First-principles data

## CNC(CH3)NC* dissociation into CH3CNC* and CN* on Ru(0001)
optB88-vdW//rev-vdW-DF2 results
remark: not checked against measurements
surface reaction energy ΔE, each adsorbate in its own cell: 0.54 eV

## Mo(110) with a half-monolayer (2×1) array of O adatoms in 3-fold hollow positions, reaction HfCl4 → HfCl3* + Cl* (dissociative adsorption), surface cell area 1.12 nm²
RPBE//r2SCAN+rVV10 results
remark: not checked against measurements
energy change from the separated reactants to the product, at the best site located: -0.58 eV

## dissociation of adsorbed CH3CCH3 into CH3CCH2* and H* on Si-terminated t-WSi2(112) (tetragonal)
r2SCAN+rVV10//rev-vdW-DF2 results
remark: not checked against measurements
surface reaction energy ΔE, each adsorbate in its own cell: -0.35 eV

## the reaction CHC(O)O* → CHCO* + O* on Cu(111)
rev-vdW-DF2 results
remark: not checked against measurements
surface reaction energy ΔE, each adsorbate in its own cell: 0.02 eV

## clean (100)-oriented TiN surface, reaction [CH3O]* + Ru(PhEt)(Et-chd) → [CH3O]Ru(PhEt)* + Et-chd (Ru(PhEt)(Et-chd) = (1-ethyl-1,4-cyclohexadiene)(ethylbenzene)ruthenium) at a full inhibitor layer of trimethoxy(propyl)silane (bound by Si(nPr)(OMe)3 → SiC5H13O2* + CH3O*; 1.7 per nm²), less one molecule per cell,, 1.78 nm² surface unit cell
r2SCAN+rVV10 results
remark: not checked against measurements; the separated products may be too high
reaction energy from the separated reactants to the separated products: 2.17 eV

## surface reaction SiHCl2_ads → SiCl2_ads + H_ads on single-crystal Ir(111)
rev-vdW-DF2 results
remark: not checked against measurements
surface reaction energy ΔE, each adsorbate in its own cell: -0.91 eV

## elementary step cyclo[CCH(O)CHCHCHCH]* + O* -> cyclo[CCCH(O)CHCHCH]* + OH* on the Rh(211) surface
r2SCAN+rVV10//rev-vdW-DF2 results
remark: not checked against measurements; the slab's lower magnetic state isn't used
surface reaction energy ΔE, each adsorbate in its own cell: -0.29 eV

## amorphous SiO2 with 4.1 × 10¹⁴ F atoms/cm², reaction F* + RuO4 → RuO4F* (bound by one of its O in the place of that F), 1.45 nm² surface unit cell
ωB97M-V//r2SCAN+rVV10 results
remark: not checked against measurements; its electronic state is in doubt; one patch of a glass that a learned potential made; the product is barely a minimum; the slab has a lower form
ΔE_rxn (separated reactants → adsorbed products): 1.16 eV